DFT results

ZnSiO3 (100) in C2/m, No. 12, 14.9 Å film | GGA-PBE | mean distance to the nearest neighbour 1.797 Å | distance between the film's outermost nuclei 13.29 Å | shortest distance between two atoms 1.718 Å
TiC, (001) film, about 9 Å thick, with Hf for the outermost Ti | GGA-PBE | mean distance to the nearest neighbour 2.151 Å | height between the outermost atoms 6.855 Å | distance from a replaced site to the nearest atom of the rest of the film 2.169 Å
NiSi2P3, slab cut parallel to the (010) plane, about 11 Å thick (on the ordered crystal's own axes), with As for the outermost P | GGA-PBEsol | mean distance to the nearest neighbour 2.272 Å | height between the outermost atoms 10.36 Å | distance from a replaced site to the nearest atom of the rest of the film 2.329 Å
HfNbC2 (11-20) in P-6m2, No. 187, 4.8 Å film | GGA-PBE | mean distance to the nearest neighbour 2.125 Å | distance between the film's outermost nuclei 3.163 Å | shortest distance between two atoms 2.059 Å
Sr2N in R-3m, (11-20) surface, 7.7 Å film | GGA-PBE | mean distance to the nearest neighbour 2.384 Å | distance between the film's outermost nuclei 5.931 Å | shortest distance between two atoms 2.344 Å
GaAlAsSb (11-20) in R3m, No. 160, 4.2 Å film | GGA-PBE | mean distance to the nearest neighbour 2.491 Å | distance between the film's outermost nuclei 2.943 Å | shortest distance between two atoms 2.433 Å
ZnCdTe2 in I-42d, (110) surface, 6.7 Å film | GGA-PBEsol | mean distance to the nearest neighbour 2.635 Å | distance between the film's outermost nuclei 5.013 Å | shortest distance between two atoms 2.572 Å
Y2PtZn in P4/mmm, (110) surface, 12.6 Å film | GGA-PBE | mean distance to the nearest neighbour 2.958 Å | distance between the film's outermost nuclei 10.03 Å | shortest distance between two atoms 2.855 Å
Li (110) in Fm-3m, No. 225, 7.6 Å film | GGA-PBEsol | mean distance to the nearest neighbour 3.040 Å | distance between the film's outermost nuclei 6.125 Å | shortest distance between two atoms 3.013 Å
NiSi in Pmmn, (001) surface, 9.4 Å film | GGA-PBE | mean distance to the nearest neighbour 2.303 Å | distance between the film's outermost nuclei 7.721 Å | shortest distance between two atoms 2.265 Å
HfZrSe4, sheet | GGA-PBEsol | mean distance to the nearest neighbour 2.660 Å | height between the outermost atoms 3.155 Å | lattice constant a 3.729 Å | lattice constant b 6.443 Å | mean distance from Se to its 3 nearest neighbours 2.666 Å
2H-ZnSe (10-10), 13.8 Å film | GGA-PBEsol | mean distance to the nearest neighbour 2.402 Å | distance between the film's outermost nuclei 11.89 Å | shortest distance between two atoms 2.323 Å
LaNbO4 in I41/a, (001) surface, 8.8 Å film | r²SCAN | mean distance to the nearest neighbour 1.955 Å | distance between the film's outermost nuclei 7.537 Å | shortest distance between two atoms 1.823 Å
ordered K0.5Rb0.5Au (110) in Fm-3m, No. 225, 8.7 Å film | GGA-PBE | mean distance to the nearest neighbour 3.503 Å | distance between the film's outermost nuclei 6.072 Å | shortest distance between two atoms 3.479 Å
NbCu (11-20) in P63/mmc, No. 194, 8.0 Å film | GGA-PBEsol | mean distance to the nearest neighbour 2.391 Å | distance between the film's outermost nuclei 5.915 Å | shortest distance between two atoms 2.331 Å
ordered Sc0.6In0.4N (100) in C2/m, No. 12, 9.3 Å film | GGA-PBE | mean distance to the nearest neighbour 2.172 Å | distance between the film's outermost nuclei 8.203 Å | shortest distance between two atoms 2.012 Å
Sr2PdO3 (100) in Immm, No. 71, 5.4 Å film | GGA-PBE | mean distance to the nearest neighbour 2.133 Å | distance between the film's outermost nuclei 3.654 Å | shortest distance between two atoms 2.016 Å
LiCdO2 (11-20) in R-3m, No. 166, 4.8 Å film | GGA-PBEsol | mean distance to the nearest neighbour 2.043 Å | distance between the film's outermost nuclei 3.179 Å | shortest distance between two atoms 1.894 Å
TiTaRu2 (110) in Fm-3m, No. 225, 6.6 Å film | GGA-PBEsol | mean distance to the nearest neighbour 2.620 Å | distance between the film's outermost nuclei 4.510 Å | shortest distance between two atoms 2.552 Å
orthorhombic Bi2Se3 (001), 5.7 Å film | GGA-PBE | mean distance to the nearest neighbour 2.694 Å | distance between the film's outermost nuclei 4.118 Å | shortest distance between two atoms 2.669 Å
ordered WS0.5Se1.5 in P2/m, No. 10, two-dimensional crystal, 1 layer | PBE+D3(BJ) | mean distance to the nearest neighbour 2.473 Å | height between the outermost atoms 3.425 Å | lattice constant a 3.254 Å | lattice constant b 5.631 Å
MnCrGa2 (110) in Fm-3m, No. 225, 6.2 Å film | DFT-LDA | mean distance to the nearest neighbour 2.504 Å | distance between the film's outermost nuclei 4.545 Å | shortest distance between two atoms 2.474 Å
Pt2Si3 in P63/mmc, (0001) surface, 6.0 Å film | GGA-PBEsol | mean distance to the nearest neighbour 2.401 Å | distance between the film's outermost nuclei 3.993 Å | shortest distance between two atoms 2.344 Å
TiSSe in P63mc, No. 186, two-dimensional crystal, 2 layers | PBE+D3(BJ) | mean distance to the nearest neighbour 2.454 Å | height between the outermost atoms 8.951 Å | mean spacing of the layers 5.953 Å
CdS, slab cut parallel to the (11-20) plane, about 8 Å thick, with Se for the outermost S | GGA-PBE | mean distance to the nearest neighbour 2.554 Å | height between the outermost atoms 6.954 Å | distance from a replaced site to the nearest atom of the rest of the film 2.589 Å
MnNiP (010) in Pnma, No. 62, 3.4 Å film | GGA-PBE | mean distance to the nearest neighbour 2.290 Å | distance between the film's outermost nuclei 1.989 Å | shortest distance between two atoms 2.258 Å
LaPd2Ge2 (100) in I4/mmm, No. 139, 6.5 Å film | GGA-PBEsol | mean distance to the nearest neighbour 2.598 Å | distance between the film's outermost nuclei 4.595 Å | shortest distance between two atoms 2.422 Å
chalcopyrite CuGaSe2 (110) in I-42d, No. 122, 5.9 Å film | GGA-PBEsol | mean distance to the nearest neighbour 2.357 Å | distance between the film's outermost nuclei 4.543 Å | shortest distance between two atoms 2.326 Å
ordered AlP0.75As0.25 (11-20) in R3m, No. 160, 9.8 Å film | GGA-PBE | mean distance to the nearest neighbour 2.369 Å | distance between the film's outermost nuclei 8.581 Å | shortest distance between two atoms 2.328 Å
hexagonal WN (11-20) in P-6m2, No. 187, 8.5 Å film | GGA-PBEsol | mean distance to the nearest neighbour 2.123 Å | distance between the film's outermost nuclei 6.987 Å | shortest distance between two atoms 2.084 Å
BaMn2P2, (101) film, about 7 Å thick, with Sb for the outermost P | GGA-PBEsol | mean distance to the nearest neighbour 2.479 Å | height between the outermost atoms 7.048 Å | distance from a replaced site to the nearest atom of the rest of the film 2.504 Å
In, (001) film, about 13 Å thick, with Mo for the outermost In | GGA-PBE | mean distance to the nearest neighbour 2.805 Å | height between the outermost atoms 9.305 Å | distance from a replaced site to the nearest atom of the rest of the film 2.715 Å